{"formula": "hydroxylated wurtzite ZnO(0001), with 5.6 bridging OH per nm²", "case": "reaction Hf(NEtMe)4 → Hf(NEtMe)3* + NEtMe* (with further changes of bonds; Hf(NEtMe)4 = tetrakis(ethylmethylamido)hafnium), 1.08 nm² cell, gas at 10 Pa", "xc": "transition-state theory on HSE06-D3(BJ)//r2SCAN+rVV10", "remark": "r2SCAN+rVV10 missed its lab check on sticking probabilities; crowded by its periodic images; includes a rearrangement of the surface; other bonds change too; the polar slab has an unscreened field", "log10 of the site-normalized net reaction rate in s⁻¹ at 150 °C, with competing channels neglected": 4.1, "log10 of the site-normalized net reaction rate in s⁻¹ at 250 °C, with competing channels neglected": 4.0, "log10 of the site-normalized net reaction rate in s⁻¹ at 350 °C, with competing channels neglected": 4.0, "log10 of the site-normalized net reaction rate in s⁻¹ at 450 °C, with competing channels neglected": 3.8}
{"formula": "β-Si3N4(0001) with 6.0 OH and 6.0 NH per nm², carrying the product of O-H* + RuCp2 → O-Ru(C5H5)* + CpH", "case": "H2 adsorbed, 1.50 nm² surface unit cell", "xc": "r2SCAN+rVV10", "remark": "the slab has a lower form", "μ_cell(after adsorption) − μ_cell(before adsorption), positive for the positive end outward [e Å]": 0.15, "zero-point energy correction to the adsorption energy [eV]": 0.15, "harmonic adsorption entropy at 250 °C and 1 bar [J/(mol K)]": -121}
{"formula": "clean ruthenium (0001) surface", "case": "reaction [C6H5O]* + Ru(tmm)(CO)3 → [C6H5O]Ru(tmm)(CO)2* + CO (Ru(tmm)(CO)3 = tricarbonyl(trimethylenemethane)ruthenium) at a full inhibitor layer of phenol (bound by phenol → C6H5O* + ½ H2; 2.5 per nm²), surface cell area 1.57 nm², p = 10 Pa", "xc": "transition-state theory on r2SCAN+rVV10", "remark": "not checked against measurements; with estimated vibrations", "log10 of the first-order pre-exponential factor for reaction of the adsorbed species in s⁻¹ at 250 °C": 12.5, "log10 of the forward rate constant from the adsorbed state (s⁻¹) at 250 °C": -4.3}
{"formula": "a-HfO2 (6.7 OH/nm²)", "case": "reaction O-H* + HfCl4 → O-HfCl3* + HCl at a full inhibitor layer of butylamine (bound by BuNH2 + OH* → C4H10N* + H2O; 4.2 per nm²), surface cell area 1.19 nm², p = 10 Pa", "xc": "transition-state theory on HSE06-D3(BJ)//r2SCAN+rVV10", "remark": "not checked against measurements; from a constrained structure, not a true saddle; one patch of a glass that a learned potential made; the top may be a constrained point on the way into the layer; with estimated vibrations", "log10 of the site-normalized net reaction rate in s⁻¹ at 150 °C, with competing channels neglected": 4.1, "log10 of the site-normalized net reaction rate in s⁻¹ at 250 °C, with competing channels neglected": 3.5, "log10 of the site-normalized net reaction rate in s⁻¹ at 350 °C, with competing channels neglected": 2.9}
{"formula": "amorphous SiO2 with 4.1 OH per nm²", "case": "reaction O-H* + Ta(NtBu)(NMe2)3 → O-Ta(NtBu)(NMe2)2* + HNMe2 (Ta(NtBu)(NMe2)3 = (tert-butylimido)tris(dimethylamido)tantalum) at a full inhibitor layer of (dimethylamino)trimethylsilane (bound by SiMe3(NMe2) + H* → SiC3H9* + C2H7N; 2.8 per nm²), 1.45 nm² cell, gas at 10 Pa", "xc": "transition-state theory on optB88-vdW//r2SCAN+rVV10", "remark": "not checked against measurements; from a constrained structure, not a true saddle; one patch of a glass that a learned potential made; the slab has a lower form; with estimated vibrations", "Arrhenius Ea of the reaction from the adsorbed state at 250 °C [eV]": 2.03, "log10 of the forward rate constant from the adsorbed state (s⁻¹) at 250 °C": -7.9, "log10 of the back-reaction rate constant in s⁻¹ at 250 °C": 6.1, "log10 of the reaction probability at 250 °C": -19.7}
{"formula": "TiN(100) (clean surface)", "case": "reaction [CH3O3S]* + Ru(tmm)(CO)3 → [CH3O3S]Ru(tmm)(CO)2* + CO (Ru(tmm)(CO)3 = tricarbonyl(trimethylenemethane)ruthenium) at a full inhibitor layer of methanesulfonic acid (bound by MeSO3H → CH3SO3* + ½ H2; 5.6 per nm²), less one molecule per cell,, surface cell area 1.78 nm², p = 10 Pa", "xc": "transition-state theory on rev-vdW-DF2//r2SCAN+rVV10", "remark": "not checked against measurements; its electronic state is in doubt; with estimated vibrations", "Arrhenius-form activation energy for release of the gaseous product from the surface at 250 °C [eV]": 0.78, "base-10 logarithm of the product desorption rate constant in s⁻¹ at 250 °C": 8.3}
{"formula": "clean tungsten (110) surface", "case": "reaction Zr(NMe2)4 → Zr(NMe2)3* + NMe2* (Zr(NMe2)4 = tetrakis(dimethylamido)zirconium) at a full inhibitor layer of butanethiol (bound by BuSH → C4H9S* + ½ H2; 6.1 per nm²), 1.48 nm² surface unit cell", "xc": "rev-vdW-DF2//r2SCAN+rVV10", "remark": "not checked against measurements; a surface atom is drawn up, over an unknown barrier; from a constrained structure, not a true saddle", "TS energy relative to separated reactants [eV]": 8.30, "transition-state energy relative to the adsorbed state [eV]": 8.73, "change in transition-state energy on inhibition, inhibited minus uninhibited, most favourable site on each surface [eV]": 11.46}
{"formula": "NH2- and H-passivated Si(100)-(2×1) with one of each on every dimer and the NH2 groups lined up on a single side of the row", "case": "reaction Si-H* + MoOCl4 → Si-(MoOCl4·H)*, 1.18 nm² surface unit cell", "xc": "r2SCAN+rVV10", "r(H–Mo) for the bond formed, product structure [Å]": 1.70, "r(O–Si) for the bond formed, product structure [Å]": 1.65}
{"formula": "clean distorted cubic-phase TaN(100)", "case": "reaction C2H3O2* → CH3* + CO2 at a full inhibitor layer of acetic acid (bound by AcOH → C2H3O2* + ½ H2; 5.2 per nm²), 1.54 nm² surface unit cell", "xc": "r2SCAN+rVV10", "remark": "this method missed its lab check on layers' densities and losses; a structure isn't fully relaxed; the ideal slab's distortion is peculiar to this cell", "ΔE_rxn (separated products) [eV]": 2.82, "product desorption energy [eV]": 0.68}
{"formula": "amorphous WO3 with 4.1 OH per nm² (a model of tungsten's native oxide), carrying the product of O-H* + RuCpEt(CO)2 → O-Ru(C5H5)(CO)2* + C2H6", "case": "reaction Ru(C5H5)(CO)2* + H2 → RuH(CO)2* + CpH, 1.46 nm² surface unit cell", "xc": "optB88-vdW//r2SCAN+rVV10", "remark": "not checked against measurements; one patch of a glass that a learned potential made; the precursor's own reaction is doubtful", "ΔE, separated reactants → separated products [eV]": 1.18}
{"formula": "clean copper (111) surface", "case": "reaction [C8H17O3P]H* + Hf(NMe2)4 → [C8H17O3P]Hf(NMe2)3* + HNMe2 (Hf(NMe2)4 = tetrakis(dimethylamido)hafnium) at a full inhibitor layer of octylphosphonic acid (bound by OctPO3H2 → PC8H18O3* + ½ H2; 5.4 per nm²), less one molecule per cell,, surface cell area 1.48 nm², p = 10 Pa", "xc": "transition-state theory on r2SCAN+rVV10", "remark": "not checked against measurements; from a constrained structure, not a true saddle; the final products' energy is unknown; the reference layer relaxed to a lower form; with estimated vibrations", "log10 of the site-normalized net reaction rate in s⁻¹ at 150 °C, with competing channels neglected": -47.3, "log10 of the site-normalized net reaction rate in s⁻¹ at 250 °C, with competing channels neglected": -39.3, "log10 of the site-normalized net reaction rate in s⁻¹ at 350 °C, with competing channels neglected": -33.9}
{"formula": "hydroxylated hexagonal La2O3(0001) (10.0 OH/nm²)", "case": "reaction Ru(dmbd)(CO)3 → RuC9H10O3* (in which the surface's O-H bond parts; Ru(dmbd)(CO)3 = tricarbonyl(2,3-dimethylbutadiene)ruthenium), surface cell area 1.20 nm², p = 10 Pa", "xc": "transition-state theory on r2SCAN+rVV10", "remark": "this method missed its lab check on sticking probabilities; the product can fall back, so it assumes a further step that takes 1 s; the slab has a lower form; the surface has many forms, and lower ones may exist", "log10 of the site-normalized net reaction rate in s⁻¹ at 150 °C, with competing channels neglected": -1.5, "log10 of the site-normalized net reaction rate in s⁻¹ at 250 °C, with competing channels neglected": -4.4, "log10 of the site-normalized net reaction rate in s⁻¹ at 350 °C, with competing channels neglected": -6.4, "log10 of the site-normalized net reaction rate in s⁻¹ at 450 °C, with competing channels neglected": -7.8}
{"formula": "clean molybdenum (110) surface", "case": "reaction MoCl5 → MoCl5* (between the inhibitors) at a full inhibitor layer of hexanethiol (bound by HexSH → C6H13S* + ½ H2; 5.9 per nm²), less one molecule per cell,, surface cell area 1.54 nm², p = 10 Pa", "xc": "transition-state theory on rev-vdW-DF2//r2SCAN+rVV10", "remark": "not checked against measurements; from a constrained structure, not a true saddle; the inhibitors move aside, over an unknown barrier; the reference layer relaxed to a lower form; the top may be a constrained point on the way into the layer; with estimated vibrations", "log10 of the reaction probability at 400 °C": -1.1}
{"formula": "NiAl(110) (clean surface)", "case": "reaction Hf(NMe2)4 → Hf(NMe2)3* + NMe2* (Hf(NMe2)4 = tetrakis(dimethylamido)hafnium) at a full inhibitor layer of butanethiol (bound by BuSH → C4H9S* + ½ H2; 6.5 per nm²), 0.92 nm² surface unit cell", "xc": "optB88-vdW//r2SCAN+rVV10", "remark": "not checked against measurements; a product has no bond to the surface, and might desorb; a surface atom is drawn up, over an unknown barrier; includes a rearrangement of the surface", "energy of the adsorbed products relative to the separated reactants [eV]": 0.52}
{"formula": "amorphous MoO3 with 4.1 OH per nm² (a model of molybdenum's native oxide), carrying the product of MoOCl4 → MoOCl3* + Cl*", "case": "reaction MoOCl3* + H2 → MoHCl3(OH)*, 1.46 nm² cell, gas at 10 Pa", "xc": "transition-state theory on ωB97M-V//r2SCAN+rVV10", "remark": "not checked against measurements; one patch of a glass that a learned potential made; the precursor's own reaction is doubtful; with estimated vibrations", "log10 of the forward rate constant from the adsorbed state (s⁻¹) at 250 °C": -13.9}
{"formula": "RuO2(110) (clean surface)", "case": "reaction Hf(NMe2)4 → C8H23HfN4* + H* (by C-H scission; Hf(NMe2)4 = tetrakis(dimethylamido)hafnium), 1.18 nm² surface unit cell", "xc": "r2SCAN+rVV10", "remark": "not checked against measurements; r2SCAN+rVV10's magnetism here may be an artefact", "energy of the adsorbed products relative to the separated reactants [eV]": -4.85}
{"formula": "wurtzite-type CoO(0001) surface with a bridging OH coverage of 5.7 nm⁻² (model of the native oxide of Co)", "case": "reaction O-H* + Ru(tmm)(CO)3 → O-Ru(CO)3(tmm·H)* (Ru(tmm)(CO)3 = tricarbonyl(trimethylenemethane)ruthenium) at a full inhibitor layer of 3-hexyne (bound by hexyne + H* → C6H11*; 2.8 per nm²), less one molecule per cell,, surface cell area 1.40 nm², p = 10 Pa", "xc": "transition-state theory on HSE06-D3(BJ)//r2SCAN+rVV10", "remark": "not checked against measurements; the product can fall back, so it assumes a further step that takes 1 s; with estimated vibrations", "log10 of the site-normalized net reaction rate in s⁻¹ at 150 °C, with competing channels neglected": -19.2, "log10 of the site-normalized net reaction rate in s⁻¹ at 250 °C, with competing channels neglected": -18.2, "log10 of the site-normalized net reaction rate in s⁻¹ at 350 °C, with competing channels neglected": -17.5}
{"formula": "H/Ge(100)-(2×1) at one H per dimer atom", "case": "MoO2Cl2 adsorbed, 1.28 nm² surface unit cell", "xc": "transition-state theory on r2SCAN+rVV10", "remark": "not checked against measurements", "molecular desorption activation energy from the local Arrhenius slope at 250 °C [eV]": 0.36, "lg(A/s⁻¹) for desorption of the undissociated molecule, T = 250 °C": 16.5, "log10 of the molecular desorption rate constant in s⁻¹ at 150 °C": 12.1, "log10 of the molecular desorption rate constant in s⁻¹ at 250 °C": 13.0}
{"formula": "hydroxylated m-ZrO2(-111) with 4.5 bridging OH/nm²", "case": "reaction [C4H10O3P]H* + Hf(NMe2)4 → [C4H10O3P]Hf(NMe2)3* + HNMe2 (Hf(NMe2)4 = tetrakis(dimethylamido)hafnium) at a full inhibitor layer of butylphosphonic acid (bound by BuPO3H2 + OH* → PC4H10O3* + H2O; 4.5 per nm²), less one molecule per cell,, surface cell area 1.33 nm², p = 10 Pa", "xc": "transition-state theory on ωB97M-V//r2SCAN+rVV10", "remark": "not checked against measurements; a chelated product may be lower; the reference layer relaxed to a lower form; the top may be a constrained point on the way into the layer; with estimated vibrations", "log10 of the back-reaction rate constant in s⁻¹ at 250 °C": -1.2}
{"formula": "clean cobalt (0001) surface", "case": "HfCl4 adsorbed on a full inhibitor layer of butylphosphonic acid (bound by BuPO3H2 → PC4H10O3* + ½ H2; 5.4 per nm²), less one molecule per cell,, 1.47 nm² surface unit cell", "xc": "transition-state theory on r2SCAN+rVV10", "remark": "not checked against measurements; with estimated vibrations", "log10 of the molecular desorption rate constant in s⁻¹ at 150 °C": 12.5}
{"formula": "a-Al2O3 (7.2 OH/nm²)", "case": "reaction O-[C3H9Si]* + WOCl4 → O-WCl4(O[C3H9Si])* at a full inhibitor layer of (dimethylamino)trimethylsilane (bound by SiMe3(NMe2) + H* → SiC3H9* + C2H7N; 2.7 per nm²), 1.11 nm² surface unit cell", "xc": "optB88-vdW//r2SCAN+rVV10", "remark": "not checked against measurements; one patch of a glass that a learned potential made; the slab has a lower form", "TS energy relative to separated reactants [eV]": 0.65, "transition-state energy relative to the adsorbed state [eV]": 1.54, "energy of the adsorbed products relative to the separated reactants [eV]": -0.99}
{"formula": "clean platinum (111) surface", "case": "H2O adsorbed on a full inhibitor layer of 3-hexyne (bound by hexyne → C6H9* + ½ H2; 3.0 per nm²), 1.67 nm² surface unit cell", "xc": "r2SCAN+rVV10", "remark": "this method missed its lab check on layers' densities and losses", "molecular adsorption energy, E(surface + molecule) − E(surface) − E(molecule) [eV]": -0.30}